| crystal | space group | case | functional | mean C–Si distance over 3 neighbors of the defect C atom in a 64-site cell with one k-point [Å] |
|---|---|---|---|---|
| diamond cubic Si | Fd-3m | C on Si's site next to Ga on Si's site, charge -1, C3v symmetry | HSE06 at r2SCAN's lattice | 1.975 |